DFT results

We ran SevenNet-0 (machine-learned potential) on Cd<sub>8</sub>S<sub>2</sub>Se<sub>3</sub>Te<sub>3</sub> (Pmm2) and found that its formation energy is -0.4 eV/atom.
When PbSi<sub>5</sub>C<sub>4</sub>Ge<sub>2</sub> (R3) is calculated with DFT (LDA), the formation energy is 0.4 eV/atom.
We ran PET-OMat-S (machine-learned potential) on TaMo<sub>5</sub>N<sub>6</sub> (P-6m2) and found that its formation energy is -0.5 eV/atom.
When SnMoS4 (P-6m2) is calculated with PBE+D3(BJ), the formation energy is -0.5 eV/atom.
We ran revTPSS on SrCaPb<sub>2</sub>S<sub>6</sub> (I-42m) (remark: doubtful: it includes the strain energy of another functional's geometry) and found that its formation energy is -0.9 eV/atom.
We ran PW91 on RbScCuN2 (P-4m2) (remark: doubtful: it includes the strain energy of another functional's geometry) and found that its formation energy is -0.6 eV/atom.
We ran DFT-PBEsol on Ge<sub>2</sub>SnSe<sub>2</sub>Te (Imm2) and found that its formation energy is -0.2 eV/atom.
When tin(II) sulfide (P6<sub>3</sub>/mmc) is calculated with RPBE, the formation energy is -0.3 eV/atom. In experiments on SnS (Pnma), the formation enthalpy is -24 kcal/mol (298 K).
When Li<sub>4</sub>AgInPb<sub>2</sub> (R-3m) is calculated with TPSS (remark: doubtful: it includes the strain energy of another functional's geometry), the formation energy is -0.2 eV/atom.
We ran DFT (LDA) on 1T-nickel ditelluride (remark: doubtful: it includes the strain energy of another functional's geometry) and found that its formation energy is -0.2 eV/atom. When NiTe2 (P-3m1) is measured, the formation enthalpy is -21 kcal/mol (298 K).
When MoSeTe (P-3m1) is calculated with MACE-MPA-0 (machine-learned potential) (remark: doubtful: it includes the strain energy of another functional's geometry), the formation energy is -0.5 eV/atom.
When LaNiInGa (Cmmm) is calculated with DFT-PBEsol, the formation energy is -0.5 eV/atom.
We ran PBE+D3 on lithium chloride (F-43m) (remark: doubtful: it includes the strain energy of another functional's geometry) and found that its formation energy is -2.0 eV/atom. Experimentally, LiCl (cubic, Fm-3m) has a formation enthalpy of -408.8 kJ/mol (298 K).
We ran DFT-PBE on Hf2Zr5N7 (R-3m) and found that its formation energy is -1.8 eV/atom.
We ran SevenNet-0 (machine-learned potential) on Li<sub>2</sub>CaTa<sub>2</sub>O<sub>7</sub> (I4/mmm) and found that its formation energy is -2.8 eV/atom.
When TiTa<sub>4</sub>Ru<sub>5</sub> (P4/mmm) is calculated with vdW-DF2, the formation energy is -0.4 eV/atom.
We ran DFT-PBEsol on CdCuO<sub>2</sub> (P3m1) and found that its formation energy is -0.6 eV/atom.
We ran SevenNet-l3i5 (machine-learned potential) on MgHg (R-3m) (remark: doubtful: it relaxed to a cell whose proportions differ from the given one's by over 8%) and found that its formation energy is -0.2 eV/atom. As measured, MgHg (Pm-3m) has a formation enthalpy of -56.3 kJ/mol (298 K, Knudsen effusion mass spectrometry).
We ran DFT (LDA) on Na<sub>3</sub>AgO (Pm-3m) and found that its formation energy is -0.7 eV/atom.
When LiNO3 (R3m) is calculated with DFT-PBEsol, the formation energy is -1.0 eV/atom. In experiments on LiNO3 (R-3c), the formation enthalpy is -482 kJ/mol (298 K).
We ran SevenNet-l3i5 (machine-learned potential) on NaBiO<sub>2</sub> (R-3m) and found that its formation energy is -1.3 eV/atom.
We ran RPBE on GaAlNSb (P-6m2) and found that its formation energy is 0.7 eV/atom.
When ScNbTe2 (P-3m1) is calculated with PET-OMAD-S (machine-learned potential), the formation energy is -0.7 eV/atom.
We ran r2SCAN+rVV10 on Mo2S3Se (Pmn21) (remark: doubtful: it includes the strain energy of another functional's geometry) and found that its formation energy is -1.0 eV/atom.
When Sc<sub>2</sub>InBiO<sub>6</sub> (Cm) is calculated with DFT-PBEsol, the formation energy is -2.5 eV/atom.
When SnMoS<sub>2</sub>Se<sub>2</sub> (P3m1) is calculated with r2SCAN+rVV10 (remark: doubtful: it includes the strain energy of another functional's geometry), the formation energy is -0.4 eV/atom.
We ran PBE+U on LiCr4Co3O12 (Im-3) and found that its formation energy is -1.8 eV/atom.
When PtNiCu<sub>2</sub>Al<sub>4</sub> (Pmmm) is calculated with DFT-PBE, the formation energy is -0.5 eV/atom.
When Au3Ag3Ga2 (P-6m2) is calculated with PBE+D3 (remark: doubtful: it includes the strain energy of another functional's geometry), the formation energy is -0.1 eV/atom.
When Au<sub>5</sub>Ag<sub>6</sub>Sn<sub>3</sub> (P3m1) is calculated with DFT-PBEsol, the formation energy is 0.1 eV/atom.
We ran DFT (LDA) on TaRuN<sub>2</sub> (P3m1) and found that its formation energy is -0.7 eV/atom.
When CsKPtCl<sub>3</sub>Br<sub>3</sub> (R3m) is calculated with DFT-r2SCAN, the formation energy is -1.4 eV/atom.